First-principles data

formula	system	functional	remark	result
SiO₂/Si(001)	added As atom (bonded to 3 O at 1.75 to 1.80 Å; 3.0 Å into the amorphous SiO2 from the interface) at a Si dangling bond (backed by three O) with As in place of the Si (charge 0; 3.0 Å into the amorphous SiO2 from the interface) in a stack	r²SCAN ΔSCF on HSE06 geometries	atoms' shifts narrowly missed their lab check; one small model of the interface; a final state kept from drawing electrons into an empty level	difference of the As 3d binding energy from that of gaseous AsH3 (the solid's counted from the valence band maximum of Si, and the gas's from the vacuum level) -4.23 eV
Al₂O₃/cation-terminated In₀.₅Ga₀.₅As(001)	mean line of the regular As atoms inside the In0.5Ga0.5As in a stack	PBEsol ΔSCF on HSE06 geometries	one small model of the interface; the alloy is an ordered stand-in	difference of the As 3d binding energy from that of gaseous AsH3 (the solid's counted from the valence band maximum of In0.5Ga0.5As, and the gas's from the vacuum level) -8.00 eV
Al2O3 on In-terminated InAs(001)	mean line of the regular As atoms inside the InAs in a stack	PBEsol ΔSCF on HSE06 geometries	one small model of the interface	difference of the As 3d binding energy from that of gaseous AsH3 (the solid's counted from the valence band maximum of InAs, and the gas's from the vacuum level) -8.17 eV